Computed values

* BaZn2InSn (100) (space group P4/nmm), thickness t = 9.3 Å: HISS work function Φ 3.58 eV
* marcasite FeS2 (space group Pnnm), (100) surface, 6.6 Å film: optB88-vdW work function Φ 4.78 eV
* MgV4S8 (001) (space group F-43m), thickness t = 9.7 Å: DFT (PBEsol) work function Φ 5.47 eV
* Ag7Cu2 (100) (space group C2/m), thickness t = 4.3 Å: BEEF-vdW work function Φ 4.57 eV
* Zr3Te, (110) thin film, ~10 Å thick, outermost Te replaced by S: DFT (PBEsol) work function Φ 3.69 eV
* NiSi, (001) film, about 8 Å thick, with Pt for the outermost Ni: DFT (PBEsol) work function Φ 4.77 eV
* CoPt2Ni (110) (space group Pmm2), thickness t = 8.6 Å: DFT (PBEsol) work function Φ 5.46 eV
* marcasite-type OsTe2 (100), thickness t = 21.1 Å: DFT (PBEsol) work function Φ 4.63 eV
* ScIrCoIn (110) (space group F-43m), thickness t = 8.9 Å: DFT-LDA work function Φ 4.47 eV
* CuInSn2 (110) (space group P4/mmm), thickness t = 4.5 Å: HSEsol work function Φ 4.53 eV
* Zr2CrN3 (001) (space group Immm), thickness t = 9.3 Å: DFT (PBEsol) work function Φ 3.15 eV
* Y7Pd2S2, (010) film, about 15 Å thick (on the ordered crystal's own axes), with Bi for the outermost Y: HSE06 hybrid DFT work function Φ 4.46 eV
* Ti4RuAg (110) (space group P4/mmm), thickness t = 6.4 Å: r2SCAN meta-GGA work function Φ 4.12 eV
* La2Pd6P, (0001) thin film, about 11 Å thick, orientation given in the ordered crystal's axes, with platinum in place of the outermost palladium: WC work function Φ 4.46 eV
* HfSbTe4 (space group C2/m), ultrathin sheet, layer number N = 1: vdW-DF3-opt2 work function Φ 5.48 eV
* CoTeS, P substituting for S in a sheet, 1 in 12: r2SCAN+SOC (remark: doubtful) work function Φ 4.55 eV
* Ni3Sn2Sb (100) (space group Cmcm), thickness t = 17.7 Å: EV93 work function Φ 3.99 eV
* W2IrRh (space group P4/mmm), (110) surface, 7.7 Å film: r2SCAN+SOC work function Φ 4.78 eV
* BaAu3Ge (100) (space group I4mm), thickness t = 4.7 Å: r2SCAN meta-GGA work function Φ 3.38 eV
* ZrSnTe4 (110) (space group Imma), thickness t = 5.6 Å: HSE06 hybrid DFT (remark: doubtful: this k-mesh is coarse for a metal) work function Φ 4.93 eV
* V9Ir (space group C2/m), (110) surface, 7.9 Å film: HSEsol+SOC work function Φ 4.30 eV
* CrB-type ScSi (space group Cmcm), (100) surface, 9.9 Å film: HSE06 hybrid DFT work function Φ 4.01 eV
* W2Mo (space group Cmcm), (001) surface, 4.5 Å film: DFT-LDA work function Φ 4.45 eV
* Ti3Mo2Zn, (101) thin film, thickness ≈ 9 Å, indexed as {310} in the underlying cubic cell: SCAN+rVV10 work function Φ 3.48 eV
* WMn2Ga (space group Fm-3m), (110) surface, 6.2 Å film: r2SCAN meta-GGA (remark: doubtful) work function Φ 4.60 eV
* YbPtGe (001) (space group Pnma), thickness t = 14.9 Å: r2SCAN meta-GGA work function Φ 2.92 eV
* Mn5Co6Si (001) (space group Immm), thickness t = 5.9 Å: r2SCAN meta-GGA (remark: doubtful) work function Φ 4.61 eV
* Ca2ScCu9 (100) (space group C2/m), thickness t = 12.2 Å: DFT (PBEsol) work function Φ 3.37 eV
* Fe2Co5Ge (100) (space group Pbam), thickness t = 4.9 Å: r2SCAN meta-GGA work function Φ 4.36 eV
* NiAgCu5 (100) (space group I4mm), thickness t = 6.6 Å: DFT (PBEsol) work function Φ 4.47 eV
* RaCrS2, (001) thin film, about 9 Å thick, orientation given in the ordered crystal's axes, with tellurium in place of the outermost sulfur: r2SCAN meta-GGA work function Φ 4.55 eV
* Sc2Pd2Ga (100) (space group Immm), thickness t = 8.5 Å: r2SCAN meta-GGA work function Φ 4.11 eV